{"formula": "homogeneous gas reaction MoBr4 + SiH3 → MoBr3 + SiH3Br (abstraction route)", "xc": "r²SCAN-D4//ωB97X-D3(BJ)", "remark": "the same calculation in ωB97M-V missed its lab check on transition metals' reaction enthalpies", "reaction enthalpy at 298 K [kJ/mol]": -78.6}
{"formula": "gas-phase ligand-exchange reaction WF6 + SiH2Cl2 → WHF5 + SiHCl2F", "xc": "CCSD(T)//ωB97X-D3(BJ)", "remark": "not checked against measurements", "reaction enthalpy at 298 K [kJ/mol]": 21.4}
{"formula": "gas-phase ligand-exchange reaction Ni(CH2CHCH2)2 + AlCl3 → Ni(CH2CHCH2)Cl + Al(CH2CHCH2)Cl2", "xc": "ωB97M-V//ωB97X-D3(BJ)", "remark": "not checked against measurements", "reaction enthalpy at 298 K [kJ/mol]": 109.7, "Gibbs energy of reaction at 100 °C and 1 bar [kJ/mol]": 91.4, "Gibbs energy of reaction at 200 °C and 1 bar [kJ/mol]": 87.2, "Gibbs energy of reaction at 300 °C and 1 bar [kJ/mol]": 83.1, "Gibbs energy of reaction at 400 °C and 1 bar [kJ/mol]": 79.0}
{"formula": "gas-phase reaction SiH3Et → SiH2 + C2H6", "xc": "PBE0-D3(BJ)", "reaction enthalpy at 298 K [kJ/mol]": 232.0, "reaction entropy at 298 K and 1 bar [J/(mol K)]": 137}
{"formula": "gas-phase addition of CH3OH to WOF4 to form W(CH3O)(OH)F4", "xc": "PW6B95-D3(BJ)//ωB97X-D3(BJ)", "remark": "not checked against measurements", "reaction enthalpy at 298 K [kJ/mol]": -56.7}
{"formula": "gas-phase reaction WO2(OiPr)2 → WO2(OH)(OiPr) + propene", "xc": "CCSD(T)//PBE0-D3(BJ)", "remark": "not checked against measurements", "reaction enthalpy at 298 K [kJ/mol]": 74.8}
{"formula": "gas-phase reaction Al(Me-amd)(C2H5)2 → Al(C2H5)2 + Me-amd", "case": "Me-amd: N,N'-dimethylacetamidinate", "xc": "RPBE//PBE0-D3(BJ)", "remark": "not checked against measurements", "reaction enthalpy at 298 K [kJ/mol]": 418.3}
{"formula": "gas-phase reaction N2H4 → NH2NH + H", "xc": "rev-vdW-DF2//PBE0-D3(BJ)", "remark": "not checked against measurements", "reaction enthalpy at 298 K [kJ/mol]": 330.3}
{"formula": "gas-phase reaction Ir(EtCp)(cod) → Ir(cyclo[C(CH2)CHCHCHCH])(cod) + CH3", "case": "cod: 1,5-cyclooctadiene", "xc": "rev-vdW-DF2//PBE0-D3(BJ)", "remark": "not checked against measurements", "reaction enthalpy at 298 K [kJ/mol]": 316.5}
{"formula": "gas-phase reaction Si(CH3)3(OCH3) + Si(OOH)(OSiH3)3 → Si(CH3)3(OOSi(OSiH3)3) + CH3OH", "case": "second reactant: a molecular model of a hydroperoxide; surface modeled: silica", "xc": "PW6B95-D3(BJ)//ωB97X-D3(BJ)", "remark": "not checked against measurements", "reaction enthalpy at 298 K [kJ/mol]": -13.6}
{"formula": "gas-phase reaction Si(OMe)4 + H2S → Si(OMe)3(SH) + MeOH", "xc": "CCSD(T)//PBE0-D3(BJ)", "remark": "not checked against measurements", "reaction enthalpy at 298 K [kJ/mol]": 60.4}
{"formula": "gas-phase reaction Al(CH3O)I2 → AlHI2 + HCHO", "xc": "optB88-vdW//PBE0-D3(BJ)", "remark": "not checked against measurements", "reaction enthalpy at 298 K [kJ/mol]": 204.1}